Computed values

compound, space group, theory, remark, result
BaPd₄In₆, "P6̄m2, hexagonal", r²SCAN, -, ΔE_f -0.61 eV/atom
FeRhIr, "P3m1, trigonal", r²SCAN, -, unscreened plasma frequency 5.56 eV; rms electron group velocity at E_F 3.62 ×10⁵ m/s; interconnect figure of merit ρλ 6.91 ×10⁻¹⁶ Ω m²; minimum plasma frequency 2.95 eV; plasma frequency along the direction where it is highest 6.48 eV; ρ × λ (best axis) 5.34 ×10⁻¹⁶ Ω m²
La4Ru2Rh, Fdd2, r²SCAN, -, lanthanum 5d occupation number per atom 2.1; band center ε_5d − E_F of occupied La states -2.07 eV; lanthanum 4f occupation number per atom 0.2; band center ε_4f − E_F of occupied La states -1.62 eV; ruthenium 4d occupation number per atom 7.4; band center ε_4d − E_F of occupied Ru states -1.85 eV
Y₂Pd₃Au₃, "R32, rhombohedral", r²SCAN, -, ratio of absorption cross-section to particle volume for a small sphere suspended in water at wavelengths of 400 to 700 nm 16 μm²/μm³; ratio of absorption cross-section to particle volume for a small sphere suspended in water at wavelengths of 700 to 1350 nm 7.4 μm²/μm³
BaPtCl6, C2/c, r²SCAN+rVV10, -, mean Bader atomic volume of barium 25.4 Å³; mean Bader atomic volume of platinum 14.2 Å³; mean Bader atomic volume of chlorine 28.5 Å³
Ca2YS3, Immm, r²SCAN, -, C11 135 GPa; C12 23.2 GPa; C13 60.7 GPa; C22 175 GPa; C23 23.3 GPa; C33 134 GPa
CaLa₄As₅, "Immm, orthorhombic", r²SCAN+rVV10, -, Ca-3d N(E_F) per eV per Ca atom 0.20; La-5d N(E_F) per eV per La atom 0.17; La-4f N(E_F) per eV per La atom 0.12; As-4s N(E_F) per eV per As atom 0.002; As-4p N(E_F) per eV per As atom 0.89
Sc4ZnGaAl2, R-3m, r²SCAN, -, calculated energy gap 0.00 eV
Mg₁₅In, "P6̄m2, hexagonal", r²SCAN, "metallic, and in good metals electrons carry most of the heat", bulk modulus divided by modulus of rigidity 1.81; longitudinal speed of sound 5.67 km/s; transverse speed of sound 3.20 km/s; average acoustic velocity 3.56 km/s; Debye temperature T_D 375 K; glass limit of κ_lat 0.84 W/mK
VWIr₂, "Cmmm, orthorhombic", r²SCAN, -, "bare Drude plasma energy 6.92 eV; smallest eigenvalue of the unscreened plasma frequency tensor 6.50 eV; solar absorptance of an opaque sample 37 %; T_lum (film thickness 10 nm) 12 %; hyperbolic bandwidth 0.00 eV; mean ε2 over 800–2500 nm (interband only, no Drude term) 22"
Cs2LiBiBr6, Fm-3m, r²SCAN+rVV10, -, occupied Br 4p band centre relative to the VBM -1.34 eV
Cs₂RbUCl₆, "Pmmn, orthorhombic", r²SCAN+U, -, DOS effective mass m_d* of the conduction band 0.37 m_0; CB effective density of states at 300 K 5.6e+18 cm⁻³; gap to the next-higher conduction band in the same spin channel 0.25 eV; exchange splitting between the conduction band minima of the two spin channels 0.04 eV; hole density-of-states effective mass 26 m_0; effective density of states for holes at T = 300 K 3.3e+21 cm⁻³
TiS3, P21/m, r²SCAN+rVV10 shifted to the HSE06 gap, -, calculated optical absorption onset relative to E_g 0.55 eV; energy at which direct absorption first reaches 10 per micrometre 1.82 eV; photovoltaic efficiency limit of a 0.5 μm film from direct optical transitions 18.8 %
C4H3N2O3PZn, P21/c, r²SCAN+rVV10, -, bulk modulus divided by modulus of rigidity 2.11; longitudinal speed of sound 4.41 km/s; transverse speed of sound 2.38 km/s; average acoustic velocity 2.65 km/s; Debye temperature T_D 361 K; glass limit of κ_lat 1.1 W/mK
LaNi₂Zn₂, "I4/mmm, tetragonal", r²SCAN, -, position of the reflectivity dip 390 nm; reflectance at the dip 58 %
Sc₆Ag₅Al, "Cmmm, orthorhombic", r²SCAN, -, nearest-neighbour bond length d(Sc–Ag) 2.88 Å; nearest-neighbour bond length d(Sc–Al) 2.96 Å